| compound | system | theory | remark | result |
|---|---|---|---|---|
| α-cristobalite SiO2(101) with 4.9 single silanols per nm² | reaction O-H* + La(iPrCp)3 → O-La(iPrCp)2* + iPrCpH (first ligand exchange), 1.63 nm² cell | transition-state theory on rev-vdW-DF2//r2SCAN+rVV10 | r2SCAN+rVV10 missed its lab check on barriers; crowded by its periodic images; the products lie above the transition state | log10 of the rate constant (s⁻¹) for reaction from the adsorbed state at 100 °C 6.3; log10 of the rate constant (s⁻¹) for reaction from the adsorbed state at 200 °C 7.6; log10 of the rate constant (s⁻¹) for reaction from the adsorbed state at 300 °C 8.5; log10 of the rate constant (s⁻¹) for reaction from the adsorbed state at 400 °C 9.1 |
| (2×1) Si(100) with one fluorine atom chemisorbed on each atom of the surface dimers | etch step (*Si)2(*SiF)SiF → the surface without it + SiF2(g) (SiF2 leaving, with its neighbour's F; biaxially strained by +2%), cell area 1.23 nm² | transition-state theory on HSE06-D3(BJ)//r2SCAN+rVV10 | r2SCAN+rVV10 missed its lab check on barriers; for the first to leave a perfect terrace; the products lie above the transition state | log10 of the first-order rate constant (s⁻¹) for crossing the reaction barrier at 25 °C -64.4; log10 of the first-order rate constant (s⁻¹) for crossing the reaction barrier at 250 °C -29.9; log10 of the first-order rate constant (s⁻¹) for crossing the reaction barrier at 600 °C -11.5 |
| β-Si3N4(0001) with 6.0 × 10^14 cm⁻² NH2 and 6.0 × 10^14 cm⁻² NH | etch step (*N)2(*NH)SiF + HF(g) + H2O(g) → (*N)2SiF2···*NH2 + H2O(g) (HF adding across the Si-N back bond (to *NH), with H2O as the proton's relay), 1.50 nm² supercell | transition-state theory on ωB97M-V//r2SCAN+rVV10 | r2SCAN+rVV10 missed its lab check on barriers; a lower path may exist | log10 of the rate constant (s⁻¹) from the adsorbed state at 25 °C -13.2; log10 of the rate constant (s⁻¹) from the adsorbed state at 250 °C -2.2; log10 of the rate constant (s⁻¹) from the adsorbed state at 600 °C 3.6 |